amorphous InGaZnO4 (cooled at 270 K/ps), O atom (neighbours Zn at 1.86 Å (which has 3 O), Ga at 1.92 Å (4 O), Zn at 2.14 Å (5 O), In at 2.27 Å (5 O); 3.47 Å from the defect) at an O vacancy (charge +2; the missing O was bonded to 1 In and 2 Zn; nearest metals Zn at 2.6 Å, Zn at 2.7 Å, In at 3.1 Å, Zn at 3.5 Å and Ga at 3.6 Å), 1 eV broadening, energy scale calibrated to ZnO's measured peak by r²SCAN with half a core hole (remark: such values missed their lab check; a learned potential made the glass; includes a lasting rearrangement of the glass) -> O K-edge onset energy (σ = 0.25 Mb) 532.06 eV, centroid energy of the O K-edge absorption spectrum between 528 and 548 eV 538.70 eV, O K-edge NEXAFS peak position (1st of 5) 533.7 eV, E_peak (O K-edge XAS, 2nd of 5 peaks) 535.0 eV, oxygen K-edge NEXAFS peak position (3rd peak out of 5) 537.0 eV, O K-edge XAS peak position (4th of 5 peaks) 539.7 eV